Calculated properties

Formula & System & Theory & Remark & Result \\
\hline
Si(001) 2×1 surface without co-adsorbates & reaction GaCH3* → Ga* + CH3* (decomposition of an adsorbed fragment; the group's CH3 moves to a surface Si atom that is two bonds from its site) bridging the two atoms of one dimer (Si and Si), cell cross-section 2.36 nm² parallel to the surface & transition-state theory on HSE06-D3(BJ)//r²SCAN+rVV10 & r2SCAN+rVV10 missed its lab check on barriers; the surface rearranged as it relaxed & log10 k (s⁻¹) for barrier crossing from the initial state of the path, 400 °C 5.2; log10 k (s⁻¹) for barrier crossing from the initial state of the path, 600 °C 6.8; log10 k (s⁻¹) for barrier crossing from the initial state of the path, 800 °C 7.9; log10 k (s⁻¹) for barrier crossing from the initial state of the path, 1000 °C 8.6 \\
amorphous SiO$_2$ surface with an OH density of 4.1 nm⁻² & reaction O-H* + (O)2SiH(NMe2)* → (O)3SiH* + HNMe2 (later ligand exchange; following O-H* + SiH(NMe2)3 → O-SiH(NMe2)2* + HNMe2 and then O-H* + O-SiH(NMe2)2* → (O)2SiH(NMe2)* + HNMe2; the grafted Si is bonded to two O of the surface), cell cross-section 1.45 nm² parallel to the surface & transition-state theory on ωB97M-V//r²SCAN+rVV10 & r2SCAN+rVV10 missed its lab check on barriers; may be largely strain; one patch of a glass that a learned potential made; the products lie above the transition state & decadic logarithm of the kinetic constant for passing over the barrier, k in s⁻¹, at 100 °C 2.8; decadic logarithm of the kinetic constant for passing over the barrier, k in s⁻¹, at 200 °C 4.7; decadic logarithm of the kinetic constant for passing over the barrier, k in s⁻¹, at 300 °C 5.9; decadic logarithm of the kinetic constant for passing over the barrier, k in s⁻¹, at 400 °C 6.8 \\
hydrogen-terminated Si(001)-2×1 surface & reaction Si2H6(g) + H* → SiH3* + SiH4(g) (exchange with a surface group; the molecule's Si atom gives one of its own H atoms to the leaving group, and takes the surface's) at a surface Ge atom next to Si, cell cross-section 2.36 nm² parallel to the surface & transition-state theory on ωB97M-V//r²SCAN+rVV10 & not checked against measurements; a higher saddle may lie on the way & log10 k (s⁻¹) for barrier crossing from the adsorbed state, 800 °C 4.1; log10 k (s⁻¹) for barrier crossing from the adsorbed state, 1000 °C 5.5 \\